Computed values

According to r2SCAN + spin-orbit coupling, RuSbP (Pmn21) has a spin-orbit-induced spin splitting in the valence band of 84 meV and a conduction-band spin splitting of 55 meV.